Hf2Ta2C3N (Pmmm), neutral C vacancy (next to 4 Hf and 2 Ta), 32-atom cell, from the pure elements | r2SCAN | E_form 1.88 eV
La2Pt3InSi4 (P-4m2, tetragonal), neutral antisite Pt on the Si sublattice (site 2 of 3), 30-atom cell, chemical potentials of the pure elements | SOGGA (remark: doubtful: it includes the strain energy of another functional's geometry) | E_form 1.42 eV
Sr4Ga3Ge (Pmm2), neutral O interstitial, 32-atom cell | r2SCAN | maximum host-atom displacement Δr_max 0.160 angstrom
Ag4CuAl3 (P2/m, monoclinic) | MACE-MPA-0 (machine-learned potential) | average volume per atom 16.1 Å³ per atom
Pt7Au2 (P-31m, trigonal), (0001) slab, film thickness 13.7 Å | EAM (force field) | surface energy γ 2.37 J m-2
NbAu2 (I4/mmm, tetragonal), neutral antisite Nb on the Au sublattice, Nb-rich limit, 27-atom supercell | OFR2 (remark: doubtful: it includes the strain energy of another functional's geometry) | E_form -0.09 eV
Ta2RuFe3 (P63/mmc, hexagonal) | r2SCAN | mean density of states in a window of roughly ±0.4 eV centred on EF 0.975 states/eV per atom | spin polarisation near the Fermi level 4.12 % | maximum atom-resolved spin moment 2.530 μ_B
Cd2Hg3ZnS6 (P3m1, trigonal), Cl replacing S (site 5 of 6), 1 of 24 replaced | HSE06 (remark: doubtful: it includes the strain energy of another functional's geometry) | substitution energy E_sub 0.30 eV
CsNa5Bi2 (P3m1, trigonal), (11-20) slab, film thickness 10.9 Å | PBEsol | surface energy γ 0.30 J m-2
BaSrRhGe (R3m, rhombohedral), neutral vacancy on the Ba sublattice, 28-atom supercell | HSE06 | mean density of states in a window of roughly ±0.4 eV centred on EF 0.760 states/eV per atom
In6PAsSb4 (P1, triclinic), Sn replacing Sb (site 3 of 4), 1 of 8 replaced | SevenNet-l3i5+D3(BJ) (machine-learned potential) | substitution energy E_sub 0.36 eV
CuMnGaS3 (P1, triclinic) | PBEsol | magnetic moment 0.83 μB/atom
TaMoSSe3 (P3m1, trigonal), neutral interstitial Ta, 48-atom supercell | rVV10 | mean density of states in a window of roughly ±0.4 eV centred on EF 0.358 states/eV per atom
Ta7Cr6 (R-3m), (10-11) surface, 8.4 Å film | PBEsol | mean density of states in a window of roughly ±0.2 eV centred on EF 1.172 states/eV per atom
gadolinium aluminate perovskite, (100) slab, film thickness 10.6 Å | SevenNet-l3i5 (machine-learned potential) | surface energy γ 1.33 J m-2
HgZn2S3 (P21, monoclinic), (110) slab, film thickness 7.6 Å | HSE06 | ionization energy 6.65 eV
Y3Cu2Ga9 (C2/m), Al substituting for Ga (6-fold site), 1 in 18 | SevenNet-0 (machine-learned potential) | substitution energy E_sub -0.04 eV
TaPd (P4/nmm, tetragonal), (100) slab, film thickness 6.6 Å | r2SCAN | mean density of states in a window of roughly ±0.2 eV centred on EF 1.148 states/eV per atom
CaNiAgGe (P4/nmm, tetragonal) | PET-OMat-S (machine-learned potential) (remark: without LO-TO splitting) | highest Γ-point phonon frequency 251 1/cm
corundum-type titanium(III) oxide, Cr replacing Ti, doped with 25% chromium | PBEsol+U (remark: doubtful: the cells may be in different spin or electronic states, so their differences needn't come from the stated change) | mean density of states in a window of roughly ±0.4 eV centred on EF 0.221 states/eV per atom
NbCrTe5 (P21/m, monoclinic), (010) slab, film thickness 9.3 Å | PET-OMat-S (machine-learned potential) | surface energy γ 0.55 J m-2
MnCoPtGa (F-43m, cubic) | r2SCAN (remark: doubtful: it includes the strain energy of another functional's geometry) | formation energy from the elements -0.55 eV atom⁻¹
Rb2K2BeAs2, (11-20) thin film, approximately 8 Å thick, indexed in the ordered unit cell, with Zn on the outermost Be sites | HISS | theoretical Eg 0.92 eV
Hg2SeTe (P3m1, trigonal), I replacing Te (site 1 of 3), 1 of 9 replaced | N12 | theoretical energy separation between the highest filled and lowest empty states 0.000 eV
ScCu3Ga2 (P63/mmc), (10-10) surface, 3.6 Å film | r2SCAN | work function φ 4.26 eV
Ce2Fe12Co5 (R-3m, rhombohedral), neutral vacancy on the Co sublattice (13-fold site), 38-atom supercell | r2SCAN (remark: doubtful) | mean density of states in a window of roughly ±0.4 eV centred on EF 0.974 states/eV per atom | spin polarisation near the Fermi level -68.89 % | net magnetic moment of the simulation cell (spin only) 73.76 μ_B | maximum atom-resolved spin moment 2.857 μ_B
LaPdGaAl (R3m, rhombohedral), (11-20) slab, film thickness 4.2 Å | HSE06 (remark: doubtful: it includes the strain energy of another functional's geometry) | surface energy γ 1.27 J m-2
Lu2Cu2SrPbSe6 (Amm2, orthorhombic) | PBEsol | formation energy from the elements -1.25 eV atom⁻¹
Ti2Pd5 (C2/c, monoclinic), (001) slab, film thickness 3.5 Å | r2SCAN | surface energy γ 1.91 J m-2
HfNiGe2 (Pmn21, orthorhombic), (100) slab, film thickness 7.8 Å | LDA | mean density of states in a window of roughly ±0.2 eV centred on EF 0.577 states/eV per atom
BaTiO3 (barium titanate) (C2/m, monoclinic), (001) slab, film thickness 12.1 Å | optPBE-vdW | theoretical minimum direct band gap 3.580 eV; vs experiment: bulk BaTiO3 (tetragonal, P4mm): smallest direct gap 3.13 eV (single crystal, 298 K, from k^2 extrapolation, optical absorption edge)
Rh5NiAl4 (P4/mmm), (110) surface, 8.4 Å film | HSE06 | magnetic moment 0.19 μB/atom